When a Ga atom (bonded to 4 O; 2.87 Å from the defect) at interstitial H (charge +1; as a hydroxyl; nearest metals In at 2.5 Å, Ga at 2.7 Å, In at 2.7 Å, In at 2.8 Å and Ga at 2.9 Å) in In-Ga-O in the amorphous phase (In:Ga at. ratio 1:1) is calculated with LAK on r2SCAN geometries (remark: such values missed their lab check; a learned potential made the glass), the NQCC C_Q for Ga-71 is 23.2 MHz.

We ran HSE06 on r2SCAN geometries on a Ga atom (neighbours O at 1.87, 1.90 and 1.92 Å; H at 1.57 Å; nearest metal Zn at 3.00 Å; 1.57 Å from the defect) at an O vacancy holding one H (charge +1; as H on metal; the missing O was bonded to 2 Ga and 1 Zn; nearest metals Ga at 1.6 Å, Zn at 2.6 Å, Ga at 2.7 Å, Ga at 2.9 Å and Ga at 3.1 Å) in amorphous multicomponent oxide with In, Ga and Zn cations in a mole ratio of 1:2:1 (remark: such values missed their lab check; a learned potential made the glass) and found that its NQCC C_Q for Ga-71 is 29.5 MHz and its electric field gradient asymmetry parameter is 0.71.

We ran LAK on r2SCAN geometries on a Ga atom (bonded to 3 O and 1 H; to 4 O without the defect; 1.69 Å from the defect) at an O vacancy holding one H (charge +1; as H on metal; the missing O was bonded to 3 Ga; nearest metals Ga at 1.7 Å, Ga at 1.8 Å, Ga at 2.6 Å, Ga at 3.3 Å and Ga at 3.4 Å) in amorphous Ga-Zn oxide (Ga:Zn = 5:1) (remark: such values missed their lab check; a learned potential made the glass; includes a lasting rearrangement of the glass) and found that its NQCC C_Q for Ga-71 is -21.7 MHz.

We ran r²SCAN on a Ga atom (with a share of the trapped electrons; neighbours O at 1.83, 1.90 and 1.96 Å; nearest metal Ga at 2.41 Å; 2.01 Å from the defect) at an O vacancy (charge 0; the missing O was bonded to 3 Ga; nearest metals Ga at 1.6 Å, Ga at 2.0 Å, Ga at 2.1 Å, In at 3.3 Å and Ga at 3.4 Å) in amorphous In-Ga oxide (In:Ga = 1:2) (remark: such values missed their lab check; a learned potential made the glass; includes a lasting rearrangement of the glass) and found that its NQCC C_Q for Ga-71 is -30.2 MHz and its electric field gradient asymmetry parameter is 0.29.

We ran LAK on r2SCAN geometries on a Ga atom (bonded to 5 O; 3.06 Å from the defect) at an O vacancy holding one H (charge -1; as H on metal; the missing O was bonded to 3 Ga; nearest metals Ga at 1.7 Å, Ga at 1.7 Å, Ga at 2.0 Å, Ga at 3.3 Å and Ga at 3.3 Å) in am-Ga2O3 (remark: such values missed their lab check; a learned potential made the glass; metals trap two of the electrons) and found that its NQCC C_Q for Ga-71 is -15.2 MHz.

We ran LAK on r2SCAN geometries on a Ga atom (bonded to 4 O; 2.85 Å from the defect) at interstitial H (charge +1; as a hydroxyl; nearest metals Ga at 2.4 Å, Zn at 2.5 Å, Zn at 2.6 Å, Zn at 2.8 Å and Ga at 2.9 Å) in Ga-Zn-O in the amorphous phase (Ga:Zn at. ratio 1:2) (remark: such values missed their lab check; a learned potential made the glass; includes a lasting rearrangement of the glass) and found that its NQCC C_Q for Ga-71 is 9.8 MHz.

When a Ga atom (bonded to 4 O; 2.64 Å from the defect) at interstitial H (charge -1; as H on metal; nearest metals Ga at 1.8 Å, In at 1.9 Å, Ga at 2.6 Å, In at 2.8 Å and Zn at 3.5 Å) in amorphous InGaZnO4 quenched at 3 K/ps is calculated with HSE06 on r2SCAN geometries (remark: such values missed their lab check; a learned potential made the glass; usually not the lowest form at this charge; includes a lasting rearrangement of the glass), the NQCC C_Q for Ga-71 is -21.9 MHz.

We ran r²SCAN on a Ga atom (bonded to 4 O; 3.49 Å from the defect) at an O vacancy holding one H (charge -1; as H on metal; the missing O was bonded to 2 In and 2 Ga; nearest metals Ga at 1.8 Å, In at 2.4 Å, Ga at 2.5 Å, In at 3.1 Å and In at 3.3 Å) in amorphous multicomponent oxide with In, Ga and Zn cations in a mole ratio of 2:3:1 (remark: such values missed their lab check; a learned potential made the glass; it may ionize in a larger cell; metals trap two of the electrons, and in HSE06 such forms are almost never as stable as charge +1) and found that its NQCC C_Q for Ga-71 is 13.0 MHz and its electric field gradient asymmetry parameter is 0.66.

We ran HSE06 on r2SCAN geometries on a Ga atom (bonded to 5 O; 2.34 Å from the defect) at interstitial H (charge +1; as a hydroxyl; nearest metals Ga at 2.3 Å, Ga at 2.4 Å, Zn at 2.5 Å, Zn at 2.9 Å and Ga at 3.1 Å) in amorphous multicomponent oxide with In, Ga and Zn cations in a mole ratio of 1:3:2 (remark: such values missed their lab check; a learned potential made the glass; includes a lasting rearrangement of the glass) and found that its NQCC C_Q for Ga-71 is 12.1 MHz.

We ran r2SCAN with semicore states on a Ga atom (bonded to 4 O at 1.79 to 1.98 Å) in Ga-Zn-O in the amorphous phase (Ga:Zn at. ratio 1:1) (quenched sample no. 5, free of defects) (remark: such values missed their lab check; a learned potential made the glass) and found that its NQCC C_Q for Ga-71 is -28.2 MHz.

When a Ga atom (bonded to 5 O; 3.86 Å from the defect) at interstitial H (charge -1; as a hydroxyl; nearest metals In at 2.6 Å, In at 2.6 Å, Zn at 2.8 Å, In at 2.9 Å and Zn at 3.1 Å) in amorphous In-Ga-Zn oxide (In:Ga:Zn = 2:1:2) is calculated with LAK on r2SCAN geometries (remark: such values missed their lab check; a learned potential made the glass; it may ionize in a larger cell; metals trap two of the electrons, and in HSE06 such forms are almost never as stable as charge +1), the NQCC C_Q for Ga-71 is 12.9 MHz.

When a Ga atom (bonded to 4 O at 1.80 to 1.90 Å) in Ga-Zn-O in the amorphous phase (Ga:Zn at. ratio 2:1) (quenched sample no. 3, free of defects) is calculated with LAK on r2SCAN geometries (remark: such values missed their lab check; a learned potential made the glass), the NQCC C_Q for Ga-71 is 16.0 MHz.

We ran LAK on r2SCAN geometries on a Ga atom (bonded to 4 O; to 5 O without the defect; 3.21 Å from the defect) at an O vacancy (charge 0; the missing O was bonded to 1 In, 1 Ga and 1 Zn; nearest metals In at 2.3 Å, Zn at 2.3 Å, Ga at 2.6 Å, Ga at 2.6 Å and Zn at 3.2 Å) in amorphous In-Ga-Zn oxide (In:Ga:Zn = 1:4:1) (remark: such values missed their lab check; a learned potential made the glass; it may ionize in a larger cell; includes a lasting rearrangement of the glass) and found that its NQCC C_Q for Ga-71 is -18.9 MHz.

We ran r2SCAN with semicore states on a Ga atom (bonded to 4 O at 1.82 to 1.88 Å) in amorphous multicomponent oxide with In, Ga and Zn cations in a mole ratio of 4:1:1 (quenched sample no. 5, free of defects) (remark: such values missed their lab check; a learned potential made the glass) and found that its NQCC C_Q for Ga-71 is 16.3 MHz.

When a Ga atom (bonded to 4 O; 3.91 Å from the defect) at an O vacancy holding one H (charge +1; as H on metal; the missing O was bonded to 3 In; nearest metals In at 2.2 Å, In at 2.5 Å, In at 2.6 Å, In at 2.8 Å and Ga at 3.0 Å) in In-Ga-O in the amorphous phase (In:Ga at. ratio 3:1) is calculated with HSE06 on r2SCAN geometries (remark: such values missed their lab check; a learned potential made the glass), the NQCC C_Q for Ga-71 is 12.5 MHz.

When a Ga atom (bonded to 4 O; to 5 O without the defect; 2.92 Å from the defect) at interstitial H (charge +1; as a hydroxyl; nearest metals In at 2.5 Å, In at 2.6 Å, In at 2.8 Å, Ga at 2.9 Å and In at 3.0 Å) in In-Ga-O in the amorphous phase (In:Ga at. ratio 2:1) is calculated with LAK on r2SCAN geometries (remark: such values missed their lab check; a learned potential made the glass; includes a lasting rearrangement of the glass), the NQCC C_Q for Ga-71 is -17.5 MHz.